Formula & Symmetry & System & Method & Remark & Result \\
\hline
amorphous Ta$_2$O$_5$ with a surface OH density of 4.7 nm⁻² & - & C atom (bonded to 2 H, C and S) of intact adsorbed EtSH, coverage 0.79 per nm² & r2SCAN ΔSCF on r2SCAN+rVV10 geometries & its lab check passed, but had no case like this; one small patch, and a learned potential made the glass; the surface is metastable, as it has a lower form & E$_B$(C 1s) (adsorbate-free surface E$_{vac}$ = 0, calibrated to one experimental line) 290.48 eV \\
amorphous InGaZnO4 & - & reaction In-O + H2S → In-SH + H-O of one molecule with one In-O bond, at one 2.13 Å bond picked as typical, with the attacked In bonded to 6 O, and the leaving O to 1 Ga and 2 In at angles of 98° and 136° to the bond & PBE0-D3(BJ) on r2SCAN+rVV10 geometries & the same calculation in r2SCAN+rVV10 missed its lab check on reaction energies; a learned potential made the glass; other bonds change too; the search is unsure in glasses with a metal; the molecule falls apart with no barrier & reaction energy relative to the gas-phase molecule and the pristine glass (negative = exothermic) 1.41 eV \\
AlN & - & defect pair of a boron dopant on an aluminum site and a missing nitrogen atom, charge +2, Cs symmetry, local vibrational mode: the 2nd highest of 2 & PBEsol at r2SCAN's lattice & - & mode frequency (harmonic) 968 1/cm \\
OH-terminated m-HfO$_2$(001) (7.6 bridging OH nm⁻²) & - & surface O atom (bonded to 2 Hf, and to Mo of the adsorbate; 0.1 Å below the adsorbate-free surface's top heavy atom) beside intact adsorbed MoF6, coverage 0.95 per nm² & r2SCAN+rVV10 & at best metastable, as a reacted form is lower & minimum bond distance r$_{min}$(O–Hf) 2.13 Å; longest O–Hf bond 2.18 Å; O–Mo bond length to the adsorbate 1.88 Å \\
4H-SiC & - & defect pair of a chlorine dopant on a carbon site and a gallium dopant on a silicon site, 4H polytype, charge -2, C1 symmetry, atom: the defect's Cl, with 3 Si and 1 Ga as neighbours & RPBE at r2SCAN's lattice & - & highest local vibrational mode (LVM) frequency with only this atom allowed to move 310 1/cm \\
the reaction H2* → 2 H* on Ir(111) precovered with 5.8 N per nm² & - & 1.03 nm² cell & RPBE//rev-vdW-DF2 & a stray imaginary mode, so a lower structure may lie near; the saddle is mainly another motion than the bond's breaking & activation energy from the adsorbed reactant 0.12 eV \\
amorphous InZnO_x (In/Zn = 5/1) & - & O atom (bonded to 4 In at 2.12 to 2.38 Å), defect-free, quenched sample 6 & LAK on r2SCAN geometries & such values missed their lab check; a learned potential made the glass & ¹⁷O quadrupolar coupling constant C_Q -1.98 MHz \\
α-cristobalite SiO$_2$(101) surface with 4.9 single silanol groups per nm² & - & band of the C-O stretch of O bonded to C and Hf (mixed with the Hf-O stretch of O bonded to C and Hf; one mode per cell) at the reacting site after the step O-HfCl3* + tBuOH → O-HfCl2(OtBu)* + HCl (earlier: HfCl4 binds at O-H and loses Cl as HCl), 1.6 nm² cell & DFT (PBEsol) & the product may have lower forms & average length of the stretching bonds 1.454 Å \\
hexagonal WC & P-6m2 & N trapped at a vacancy of W, N next to 5 W and 1 C, host C displaced off the lattice sites, including the vacancy's formation, N taken from NH3 with release of H2, removed W referred to the pure element & RPBE on rescaled r2SCAN geometries & not checked against measurements & solution energy without ZPE correction 6.85 eV; zero-point-corrected dissolution energy (zero-point term from r²SCAN) 6.45 eV \\
short-circuited Rh/o-Hf$_{0.5}$Zr$_{0.5}$O$_2$/Rh heterostructure (polar Pca2_1 phase, all layers (111)-oriented) & - & 10 cation planes thick, ordered alloy, fcc Rh strained to fit the film, abrupt single-domain model, polarization counted from cubic fluorite, planes counted from the interface that the polarization points away from & r2SCAN+rVV10 & not checked against measurements & DOS(E$_F$) of cation plane 1 0.050 per eV per cation; DOS(E$_F$) of cation plane 2 0.0029 per eV per cation; DOS(E$_F$) of cation plane 3 0.00013 per eV per cation; DOS(E$_F$) of cation plane 4 8e-06 per eV per cation; DOS(E$_F$) of cation plane 5 4.7e-07 per eV per cation; DOS(E$_F$) of cation plane 6 5.3e-07 per eV per cation \\
amorphous InGaZnO_x (In/Ga/Zn molar ratio 2/1/1) & - & O atom (bonded to 3 In and 1 Zn; 2.69 Å from the defect) at interstitial H (charge -1; as a hydroxyl; nearest metals Zn at 2.6 Å, Ga at 2.7 Å, In at 2.7 Å, In at 2.7 Å and Zn at 3.1 Å) & LAK on r2SCAN geometries & such values missed their lab check; a learned potential made the glass; it may ionize in a larger cell; metals trap two of the electrons, and in HSE06 such forms are almost never as stable as charge +1 & ¹⁷O quadrupolar coupling constant C_Q 1.95 MHz \\
first saddle point on the reaction path for In–P bond rupture by HCl in water-solvated In(OH)$_2$(H$_2$O)-PH$_2$ (cluster model for InP) & - & 3 further explicit waters, etchant at 1 mol/L, its parts already together, a path on which the metal first binds the new group; at this point: In-Cl forms and In-O breaks & ωB97M-V/SMD//B3LYP-D4 & - & Wiberg bond index of the In–P bond to the leaving group 0.91; central In atomic charge (IAO) 1.25 e; intrinsic atomic orbital (IAO) charge of the departing phosphorus -0.25 e; Wiberg bond order (WBO) of the forming indium–chlorine bond 0.22 \\
β-Ga$_2$O$_3$ & C2/m & defect pair of an aluminum dopant on a gallium site and a missing oxygen atom, on the O site with 3 Ga neighbours at a mean 1.91 Å and the Ga site with 6 O neighbours at a mean 2.00 Å, net spin 0 μB at charge +2 and 1 μB at charge +1, in a metastable form at charge +2 & HISS & one charge is never the lowest (negative U); the pair isn't bound at some charges; from an extrapolated curve; such values missed their lab check & Franck–Condon shift d$_{FC}$ in charge state +1, from the geometry of charge state +2 2.19 eV \\
polar orthorhombic (Pca21) Hf$_{0.5}$Zr$_{0.5}$O$_2$ with Sn on 6.25% of the cation sites & - & (111) film at 0% biaxial strain, one quasi-random Hf15Zr15Sn2O64 cell, uniform polarization reversal with oxygen crossing the cation planes, through Pbcm & r2SCAN+rVV10 & not checked against measurements & polarization reversal barrier 151.4 meV per formula unit; reaction energy of polarization switching, E$_{final}$ − E$_{initial}$, without dopant rearrangement 0.6 meV per formula unit; P$_s$ = ΔP/2 along the c axis 69.0 μC/cm2; P$_s$ along the film normal 40.2 μC/cm2 \\
trigonal Ta$_2$C & P-3m1 & sodium dopant on a tantalum site, rich limits set by the pure elements or spontaneous vacancies, ignoring other compounds & PBEsol on r2SCAN geometries & not checked against measurements & heat of solution of bulk sodium at the Ta-rich limit 4.84 eV; heat of solution of bulk sodium at the C-rich limit 3.84 eV \\
Ga dangling bond (backed by three N) with added OH near the interface of SiO2 on GaN(1-100) & - & 0.6 Å into the GaN from interface 1 & HSE06 hybrid DFT & one site in one model; its depth differs with its charge & total spin magnetization in charge state +1 1 μB; maximum on-site spin moment from Hirshfeld partitioning, on O, charge state +1 0.61 μB \\
gaseous SnEt2Cl2 & - & name: dichlorodiethyltin & binary-encounter-Bethe (BEB) theory on Hartree-Fock orbitals with an ωB97M-V threshold & this method missed its lab check & total electron ionization (EI) cross-section maximum 20.5 Å² \\
bare (001) surface of C54-TiSi$_2$ & - & surface Ti atom (bonded to H and 7 Si, and to C of the adsorbate; level with the adsorbate-free surface's top heavy atom) beside intact adsorbed SiH3(NiPr2), coverage 0.64 per nm² & RPBE ΔSCF on r2SCAN+rVV10 geometries & its lab check passed, but had no case like this; the thin slab distorts; the surface is metastable, as it has a lower form; its calibration, in a metal, may not carry over; a bond of the surface opens & Ti 2p3/2 core-level binding energy relative to E$_F$ (calibrated against one experimental peak) 453.89 eV \\
luzonite-type Ga$_3$AlAs$_4$ & - & ruthenium dopant on a gallium site, an ordered alloy, with the pure elements as reservoirs & HSE06 hybrid DFT & a hybrid suits this metal reservoir poorly; not checked against measurements & defect formation energy with E$_F$ halfway between the VBM and CBM 2.16 eV; preferred defect charge q with the electron chemical potential at mid-gap 0.00 e; formation energy at the VBM for charge state +1 1.45 eV; formation energy at the VBM for charge state 0 2.16 eV; formation energy at the VBM for charge state -1 3.30 eV; formation energy at the VBM for charge state -2 4.90 eV \\
CuAl2 & I4/mcm & C-F pair (interstitial C and interstitial F), θ phase structure, 96-site supercell, 3.85 Å apart, sharing 1 host neighbour, C beside 5 Al, F beside 2 Al & r2SCAN meta-GGA & leaves out electrons at density maxima between the atoms & net Bader charge of carbon -2.91 e; net Bader charge of fluorine -1.02 e \\
tetragonal ZrSiO$_4$ & I4$_1$/amd & fluorine dopant on an oxygen site, charge 0, spin 1/2, about Cs symmetry, nucleus: Si with 4 O at 1.63 to 1.64 Å, 3.65 Å from the atom with the most spin & PBEsol on HSE06 geometries & this charge is never the stable one & Voronoi spin population of the atom 0.002 electrons \\
freestanding Hf$_{0.5}$Zr$_{0.5}$O$_2$ membrane with (101) faces and 12 cation layers, derived from the polar oIII polymorph (Pca2_1) & - & polar axis c, Hf and Zr in alternate planes, with 1 × (OH⁻ added on the positive face and H⁺ added on the negative face) per 37 Å² cell & LDA on r2SCAN+rVV10 geometries & not checked against measurements; the bare film is only metastable & H$_2$O adsorption energy per pair of charges placed on the faces, relative to the clean slab (negative if exothermic) -3.769 eV \\
otherwise chlorine-terminated Si(001)-2×1 surface & - & reaction Si2Cl6(g) → Si2Cl5* + Cl* (dissociative adsorption) at the two atoms of one dimer (bare Si and bare Si), 2.36 nm² cell & transition-state theory on r2SCAN+rVV10 & this method missed its lab check on barriers & common logarithm of the reaction rate in s⁻¹ per open site under 1 Torr of reactant gas at 400 °C 0.4; common logarithm of the reaction rate in s⁻¹ per open site under 1 Torr of reactant gas at 600 °C 0.4; common logarithm of the reaction rate in s⁻¹ per open site under 1 Torr of reactant gas at 800 °C 0.4; common logarithm of the reaction rate in s⁻¹ per open site under 1 Torr of reactant gas at 1000 °C 0.5; log10 k for the surface reaction of the adsorbed reactant (k in s⁻¹, 400 °C) 8.2; log10 k for the surface reaction of the adsorbed reactant (k in s⁻¹, 600 °C) 9.1 \\
polar orthorhombic HfO$_2$ (space group Pca2_1) with compensating V_O on 3.12% of O sites and La on 12.5% of cation sites, the dopants filling adjacent cation planes normal to the b axis in turn & - & stress-free, Hf28La4O62 cell & r2SCAN+rVV10 & - & mass density 9.847 g/cm^3; effective phonon frequency of the polar modes 282 1/cm \\
I adatom on CH$_3$-precovered, Si-terminated NbSi$_2$(10-12) (7.8 CH$_3$ per nm²) & - & 1.53 nm² cell & rev-vdW-DF2 & the surface itself rearranges; may include a further rebuilding of the surface & net Bader charge of the adsorbate -0.50 e; ΔΦ (after minus before adsorption) 0.27 eV; highest harmonic wavenumber of the adsorbate 107 1/cm \\
OH-terminated α-Al$_2$O$_3$(0001) with 15.3 bridging OH nm⁻² & - & band of the Al-O stretch of OH bonded to two Al (3 modes per cell) at the reacting site after the step O-SiMe3* + Al2Me6 → O-Al2Me5* + SiMe4 (earlier: SiMe3(NMe2) binds at O-H and loses NMe2 as HNMe2), 1.4 nm² cell & DFT (PBEsol) & the product may have lower forms & average length of the stretching bonds 1.827 Å \\
cyclo[CH$_2$CH$_2$CH$_2$CH$_2$CH$_2$CH$_2$CH$_2$CH]* → cyclo[CH$_2$CH$_2$CH$_2$CH$_2$CH$_2$CH$_2$CHCH]* + H* on the Al/Cu-terminated η2-CuAl(001) surface (axes b < c < a) & - & - & harmonic transition-state theory on r2SCAN+rVV10//rev-vdW-DF2 & the same calculation in rev-vdW-DF2 missed its lab check on barriers & log10 of the rate constant of the forward reaction in s⁻¹ at 200 °C 2.6; log10 of the rate constant of the forward reaction in s⁻¹ at 300 °C 4.5; log10 of the rate constant of the forward reaction in s⁻¹ at 400 °C 5.8; log₁₀(k_−1/s⁻¹), reverse step, per site with θ = 1 for each reacting adsorbate, T = 300 °C 6.1 \\
the reaction 9 MoO2Br2(g) + 13 SiCl4(g) + 26 H2(g) → Mo3Si(s) + 6 MoOBr3(g) + 12 SiO(g) + 52 HCl(g) & - & - & optB88-vdW//rev-vdW-DF2 & this method missed its lab check, putting depositions too far uphill & reaction energy without zero-point or thermal corrections 58.47 eV; Δ$_r$G at 200 °C, p$_i$ = 1 bar for every gas 40.08 eV; Δ$_r$G at 300 °C, p$_i$ = 1 bar for every gas 36.31 eV; Δ$_r$G at 400 °C, p$_i$ = 1 bar for every gas 32.59 eV \\
RuOF4 adsorbed on Ru(0001) precovered with 11.8 H per nm² & - & 1.02 nm² cell & rev-vdW-DF2 & this method missed its lab check on clean surfaces & adsorbate binding energy (negative = attractive) -3.05 eV; change in adsorption energy relative to the clean surface (positive = weaker binding) 1.56 eV \\
NbB2 & P6/mmm & W on Nb's site & RPBE on r2SCAN geometries & not checked against measurements & dissolution energy of W with elemental bulk W and Nb as reference states 1.93 eV \\
the gas-phase oxidative addition Pt(CH3)2(CO)2 + SiH2Cl2 → PtH(SiHCl2)(CH3)2(CO)2 & - & - & transition-state theory with Eckart tunneling on r2SCAN-D4//ωB97X-D3(BJ) & the same calculation in ωB97M-V missed its lab check on rates; may be far slower at low pressure & log₁₀ of the second-order rate constant (cm³ molecule⁻¹ s⁻¹) in the infinite-pressure limit at 100 °C -26.0; log₁₀ of the second-order rate constant (cm³ molecule⁻¹ s⁻¹) in the infinite-pressure limit at 200 °C -23.8; log₁₀ of the second-order rate constant (cm³ molecule⁻¹ s⁻¹) in the infinite-pressure limit at 300 °C -22.3; log₁₀ of the second-order rate constant (cm³ molecule⁻¹ s⁻¹) in the infinite-pressure limit at 400 °C -21.2 \\
the aqueous cleavage of the Ge-Ge bond of Ge(OH)-Ge at a corner of a ten-atom cage cut from germanium and capped with H, as on a (111) face (a cluster model of germanium) by water & - & 3 further explicit waters, in pure water, associative path & PBE0-D3(BJ)/SMD//B3LYP-D4 & this method missed its lab check & ΔG of the reactant complex vs. separated reactants (25 °C) 6.7 kJ/mol; ΔG(INT1, adduct) at 25 °C relative to separated reactants 124.5 kJ/mol; ΔG(IM2) relative to isolated reactants (bond cleaved, new group on central atom, T = 25 °C) 135.0 kJ/mol; ΔG(INT3) vs. separated reactants (bond broken, new group on the center, 25 °C) 134.8 kJ/mol; free energy of the product complex with respect to the isolated reactants at 25 °C 36.0 kJ/mol \\